Calculated properties

According to HSE06, a neutral P-on-As antisite (P_As) in ordered GaP0.25As0.5Sb0.25 (P-42m) (32-atom supercell, elemental reference states) has an energy of formation of -0.01 eV.
According to PBEsol, a neutral Cs monovacancy (V_Cs) (next to 4 As and 8 Cs) in Cs3As (P6_3cm) (Cs-rich environment, 24 atoms per supercell) has an energy of formation of 0.73 eV.
According to r²SCAN-L, a neutral Al-on-Mg antisite (Al_Mg) (site 2 of 2) in AlPd12Mg3 (P4/mmm) (32-atom supercell, elemental reference states) (remark: doubtful: it includes the strain energy of another functional's geometry) has an energy of formation of -0.53 eV.
According to HSE06, a neutral Cl-on-Cu antisite (Cl_Cu) in Cu4La5P4O4Cl2 (I4/mmm) (38-atom supercell, elemental reference states) (remark: doubtful: it includes the strain energy of another functional's geometry) has an energy of formation of 0.77 eV.
At the PBEsol level, a neutral B monovacancy (V_B) in CoFeLaB2 (I-4m2) (25-atom supercell, elemental reference states) shows an energy of formation of 2.96 eV.
According to r2SCAN, a neutral Se monovacancy (V_Se) (site 1 of 5) in Zn5MgSSe5 (Cm) (36-atom supercell, elemental reference states) has an energy of formation of 4.00 eV.
At the r2SCAN level, a neutral Mg monovacancy (V_Mg) in ordered Mg0.5Zn0.5RhGa (P-3m1) (36-atom supercell, elemental reference states) shows an energy of formation of 0.17 eV.
At the MS-B86bl level, a neutral W monovacancy (V_W) (8-fold site) in MoW2TaAs6 (Cm) (30-atom supercell, elemental reference states) (remark: doubtful: it includes the strain energy of another functional's geometry) shows an energy of formation of 2.08 eV.